DFT results

Formula, Space group, Case, Theory, Remark, Result
Rb2KCoH6, Fm-3m, "neutral H vacancy, 40-atom cell", GGA-PBEsol, -, net spin moment of the cell 1 μB; largest spin moment on one atom 0.478 μB
SiC2N4, Pn-3m, "gallium substituting for silicon (GaSi), substituted fraction x = 1/8", LDA, "doubtful: the moment doesn't fit the electron count, so bands are partly filled on this k-mesh", net spin moment of the cell 0.747 μB; largest spin moment on one atom 0.056 μB
RbFeS2, C2/m, "bromine substituting for sulfur (BrS) (2-fold site), substituted fraction x = 1/20", MS-B86bl, -, net spin moment of the cell 1 μB; largest spin moment on one atom 3.033 μB
NiBi2PtO6, R3, "neutral interstitial hydrogen (H_i), supercell of 30 atoms", r²SCAN, -, net spin moment of the cell 5 μB; largest spin moment on one atom 1.628 μB
ScCr2AlS6, R3, "neutral aluminum-on-chromium antisite (AlCr) (site 2 of 2), supercell of 30 atoms", rSCAN, -, net spin moment of the cell 15 μB; largest spin moment on one atom 3.030 μB
Mn2HfWO8, Cmmm, "S substituting for O (next to 2 Mn and 1 W), 1 in 16", r²SCAN, not the ground state, net spin moment of the cell 16 μB; largest spin moment on one atom 3.709 μB
Cs2Li3Br5, C2/m, "Te substituting for Br (4-fold site), 1 in 15", r²SCAN, -, net spin moment of the cell 1 μB; largest spin moment on one atom 0.463 μB
ScCu2O4, C2/c, "La substituting for Sc, 1 in 4", r2SCAN+D3(BJ)-ATM, -, net spin moment of the cell 3.996 μB
Rb2TeCl2Br4, I4/m, "Sb substituting for Te, 1 in 4", GGA-PBEsol, -, net spin moment of the cell 0.941 μB; largest spin moment on one atom 0.163 μB
silver tetracyanoborate (AgBC4N4), P-43m, "chlorine substituting for carbon (ClC), dopant: Cl, 6.25%", r²SCAN, -, net spin moment of the cell 1 μB; largest spin moment on one atom 1.040 μB
delafossite silver indium oxide, R-3m, "tellurium substituting for silver (TeAg), dopant: Te, 14.3%", GGA-PBEsol, doubtful, net spin moment of the cell 0.307 μB; largest spin moment on one atom 0.047 μB
MgZn5O6, Pm, "neutral zinc vacancy defect (VZn) (site 2 of 5), supercell of 24 atoms", AM05, -, net spin moment of the cell 1.957 μB; largest spin moment on one atom 0.334 μB